Calculated properties

MgZnO2:Nb (space group Pmc2₁) with Nb substituting 6.25% of Zn, [Nb_Zn] = 1.3×10²¹ cm⁻³, ordered-alloy model without spin-orbit coupling, periodic arrangement of neutral dopant atoms, undoped bulk r2SCAN cell dimensions by HSE06 on r2SCAN geometries (remark: not checked against measurements) => band velocity relative to the undoped band's (corrected for the array's band folding, at the Fermi surface) 1, spectral weight kept by the unfolded band (at the Fermi surface) 94 %, share of the band on Nb (at the Fermi surface) 2.7 %, share of the band on the replaced atom before doping (at the Fermi surface) 1.9 %
cubic hafnium nitride (HfN) (space group Fm-3m), freestanding [111]-oriented nanowire, 0.43 nm in diameter,, 10-atom Hf5N5 repeat unit, axial transport at 300 K by r2SCAN (remark: not checked against measurements; magnetic here, unlike the bulk, perhaps spuriously; not relaxed again in its lowest spin state; gapped, so only thermal carriers conduct and the value is very unsure; another spin state competes; a lower magnetic state may have been missed) => ballistic conductance 0.000 G₀, ballistic conductance per cross-sectional area 0.000 ×10¹⁵ S/m², ratio to the bulk's ballistic conductance per area 0.000, ratio to the bulk's conductivity (at the same constant relaxation time) 0.000
first transition state in the aqueous cleavage of the Ge-Ge bond of Ge(GeH3)(OH)2-GeH3 (a cluster model of germanium) by HF, 4 further explicit waters, etchant at 1 mol/L, associative path; at this point: Ge-F forms and 2 H transfers by ωB97M-V/SMD//B3LYP-D4 => Ge-Ge Wiberg bond order (bond to the leaving group) 0.94, intrinsic atomic orbital charge on the central Ge 0.92 e, intrinsic atomic orbital charge on the leaving Ge 0.27 e, Ge-F Wiberg bond order (forming bond) 0.13
amorphous indium-gallium oxide (2:1 In:Ga), Ga atom (bonded to 5 O; 3.91 Å from the defect) at an O vacancy (charge 0; the missing O was bonded to 2 In and 1 Ga; nearest metals Ga at 1.5 Å, In at 1.9 Å, In at 2.4 Å, In at 3.2 Å and Ga at 3.3 Å) by r2SCAN (remark: not checked against measurements; a learned potential made the glass; with the core hole its sign may differ) => initial-state Ga 1s binding-energy shift (relative to its element's mean in the defect-free film) -0.20 eV, initial-state Ga 1s binding-energy shift (relative to the same atom without the defect) 0.14 eV
gas-phase protolysis SiH(N(CH3)2)3 + PH3 → CH3N(CH3)SiH(PH2)N(CH3)CH3 + HN(CH3)2 by PW6B95-D3(BJ)//ωB97X-D3(BJ) (remark: the same calculation in ωB97M-V missed its lab check on activation energies) => activation enthalpy at 298 K (from separated reactants, singlet path) 133.2 kJ/mol
low-cristobalite SiO2(101) (single-silanol coverage: 4.9 nm⁻²), band of the antisymmetric C-H stretch of CH2 bonded to C and Mo (mixed with the antisymmetric C-H stretch of CH3 bonded to C; one mode per cell) at the reacting site after the step O-MoCl4* + AlEt3 → O-MoEtCl3* + AlEt2Cl (earlier: MoCl5 binds at O-H and loses Cl as HCl), supercell cross-section 1.6 nm² by r2SCAN+rVV10 (remark: not checked against measurements; the product may have lower forms) => infrared intensity (per cell, field normal to the surface) 0.1 km/mol
monoclinic hafnium oxide (space group P21/c), defect pair of Ba substituting for Hf and an interstitial H atom (Ba_Hf–H_i), q = -3, 3-fold coordinated O site, host O–Hf bond lengths 2.04–2.14 Å by r2SCAN => Bader charge of Hf (one atom 3.6 Å from the defect's centre) 2.64 e, Bader charge of O (one atom 3.6 Å from the defect's centre) -1.35 e, Bader charge of O (mean over 2 atoms 4.0 Å from the defect's centre) -1.35 e
F/Ir(100) with 0.9 F atoms nm⁻² adsorbed on the originally clean surface, reaction 1/2 F2(g) → F(surface), 1.18 nm^2 surface supercell by r2SCAN+rVV10 (remark: this method missed its lab check) => mean reaction energy (from zero up to this coverage) -2.97 eV
bilayer MoSSe in AbA/AbA stacking with the S planes facing (bottom layer Se-Mo-S, top layer S-Mo-Se, read upward), with +2% biaxial strain applied, stacking notation starts at the bottom, capitals mark anions by LDA (remark: not checked against measurements) => energy relative to AbA BcB stacking 84.04 meV per unit cell, interlayer spacing between the facing atomic planes 3.622 Å
Zr-N scission by OH⁻ at an oxidized Zr nitride surface (aqueous, cluster model Zr(OH)3-NHZr(OH)3), 1 M etchant, +3 explicit H2O, hydrolytic cleavage by ωB97M-V/SMD//B3LYP-D4 (remark: this method missed its lab check; the metal has fewer neighbors than in many solids, so may react far more easily than its film; the metal may hold too few waters; ωB97M-V's barriers on metals are below measured ones; forms with a further bridge, which can be much lower, were left out) => Gibbs energy barrier at 25 °C (largest rise from the reactants or any minimum reached first) 57.8 kJ/mol, log10 of the Eyring rate per bond in s⁻¹ (25 °C, 1 mol/L of etchant) 2.7
(0001) surface of β-Si3N4 covered with NH2 (6.0 nm⁻²) and NH (6.0 nm⁻²), reaction Ga-N-H* + TiCl4 → Ga-N-TiCl3* + HCl (next cycle's ligand exchange; following N-H* + GaMe3 → N-GaMe2* + CH4 and then N-GaMe2* + NH3 → N-GaMe(NH2)* + CH4 and then N-GaMe(NH2)* + NH3 → N-Ga(NH2)2* + CH4; the grafted Ga is bonded to one N and one NH2 of the surface), slab area 1.50 nm² per cell by transition-state theory on HSE06-D3(BJ)//r2SCAN+rVV10 (remark: r2SCAN+rVV10 missed its lab check on barriers; a higher saddle may lie on the way; the products lie above the transition state) => log10 of the rate constant of crossing the barrier in s⁻¹ (from the adsorbed state, 100 °C) 0.4, log10 of the rate constant of crossing the barrier in s⁻¹ (from the adsorbed state, 200 °C) 3.0, log10 of the rate constant of crossing the barrier in s⁻¹ (from the adsorbed state, 300 °C) 4.6, log10 of the rate constant of crossing the barrier in s⁻¹ (from the adsorbed state, 400 °C) 5.7
gaseous ClOF, name: fluorooxochlorine by binary-encounter-Bethe (BEB) theory on G0W0 levels//ωB97X-D3(BJ) (remark: this method missed its lab check) => peak total electron-impact ionization cross section 5.74 Å²
cubic intermetallic Mo3Al (space group Pm-3n), Li diffusion via vacancies, occupying the Mo lattice site, associated with a missing Mo atom by optB86b-vdW on r2SCAN geometries (remark: not checked against measurements; an upper bound; activation energies built on it missed their lab check) => migration barrier (along [010]) 3.26 eV, upper bound on the migration barrier (in all three dimensions) 3.43 eV, top of the highest hop in which the guest moves (above the lowest guest-vacancy pair) 1.70 eV
interstitial O atom in the vicinity of the a-SiO2/a-InGaZnO4 interface, defect 4.7 Å deep in amorphous InGaZnO4 from interface 1, attached to 1 In, 1 O and 1 Zn when its charge is +2, to 1 Ga, 1 In and 1 Zn when it is -2 by r2SCAN (remark: one site in one model; shallow levels aren't counted; its depth differs with its charge) => stable charge with the Fermi level at the VBM of amorphous InGaZnO4 2 e, stable charge with the Fermi level at the CBM of amorphous InGaZnO4 -2 e
adsorbate-free In2O3(111) in the bixbyite structure, surface O atom (bonded to H and 3 In; 0.1 Å above the adsorbate-free surface's top heavy atom) beside reacted H2O2 (split into HO2 (on In) and H (on O)), at a coverage of 0.56/nm² by r2SCAN on r2SCAN+rVV10 geometries (remark: other products may be lower) => Bader charge of O (ground state) -1.32 e, Bader charge of O (with the core hole, counting its charge) -0.87 e
Rh(CH2CHCH2)(CO)···SiHCl3 precursor complex on the gas-phase oxidative-addition pathway to RhH(CH2CHCH2)(SiCl3)(CO), 2S+1 = 1 by PW6B95-D3(BJ)//ωB97X-D3(BJ) (remark: not checked against measurements) => enthalpy at 298 K relative to the separated reactants -101.6 kJ/mol